Simulation summary

Zr3N4 (space group R-3m)
functional: LDA
remark: doubtful: it includes the strain energy of another functional's geometry
energy relative to the I-43d structure: 54.60 meV/atom